[transition-state theory on r2SCAN+rVV10 (no better than guessing on published processes)] Si0.5Ge0.5(100)-(2×1), with one H on each dimer atom versus amorphous SiO2 with 4.1 OH per nm², initial uptake of tricarbonyl(trimethylenemethane)ruthenium after the inhibitor (dimethylamino)trimethylsilane (100 Pa; a full layer wherever it stays), precursor at 10 Pa (remark: this method missed its lab check on sticking probabilities; first steps on ideal surfaces, not a film's selectivity; one patch of a glass that a learned potential made; the limits are for a further step that takes 1 s or no time; the reference surface relaxed to a lower form; the slab has a lower form; this approach missed its lab check on selectivity; uptake on H-terminated SiGe is rough; uptake on SiO2 is rough): lower limit of log10 of the uptake rate on H-terminated SiGe over that on SiO2 (150 °C) = 16.2, lower limit of log10 of the uptake rate on H-terminated SiGe over that on SiO2 (250 °C) = 13.3, upper limit of log10 of the uptake rate on H-terminated SiGe over that on SiO2 (150 °C) = 19.8, upper limit of log10 of the uptake rate on H-terminated SiGe over that on SiO2 (250 °C) = 18.2